Simulation summary

r²SCAN predicts that an aluminum atom occupying a zinc lattice site (site 2 of 5) in Zn₅CdO₆ (P3m1) (1 out of 20) (remark: doubtful) has a substitution energy of -3.22 eV.

r²SCAN predicts that a neutral vacancy on the titanium sublattice in a sheet of TiSTe (36-atom simulation cell, biaxially strained in-plane by +1%) (remark: doubtful) has a work function of 5.59 eV.

mBJ gives BiK₃S₄ (Cmc2₁) a mean electron mass of 1.70 m_e.

RPBE predicts that a neutral vacancy on the titanium sublattice in orthorhombic perovskite barium titanium oxide (30-atom simulation cell, -1.6% equibiaxial strain parallel to (001)) has a net spin moment of the cell of 3.985 μB and a largest spin moment on one atom of 0.393 μB.

LDA gives In substituting for Si in WGeSi (I4mm) (1 in 9) a density of states within about 0.4 eV of the Fermi level of 0.227 states/eV per atom.

HSE06@PBE predicts that a (112̄0) slab of ordered Ga₀.₅Al₀.₅N (P3m1) (t_film = 4.7 Å) has a theoretical band gap of 2.88 eV.

GGA-PBEsol predicts that a neutral ruthenium-on-molybdenum antisite in RuMoWTa (F4̄3m) (32-site supercell, all Δμ = 0 relative to the elemental phases) (remark: doubtful) has a defect formation energy of 0.37 eV.

PBE+D3(BJ) predicts that a (010) thin film of ordered BaGe₀.₅Si₀.₅ (ca. 8 Å thick, in the ordered crystal's own setting, outermost Si sites occupied by As) has a work function of 3.13 eV.